{"formula": "(CNCl)2(CO2)", "sg": "P-3m1", "xc": "r2SCAN+D4", "calculated lowest direct bandgap [eV]": 6.43}
{"formula": "HfOS", "sg": "R-3m", "xc": "r2SCAN+rVV10", "formation energy from the elements [eV/atom]": -2.78}
{"formula": "Rb3RhO3", "sg": "Cmcm", "xc": "r²SCAN", "magnetization M [μ_B/atom]": 0.57}
{"formula": "PbSe", "sg": "R-3", "xc": "HSE06", "calculated energy gap [eV]": 1.64, "lab value": "PbSe (NaCl type, Fm-3m): band gap = 0.26 eV (at L)"}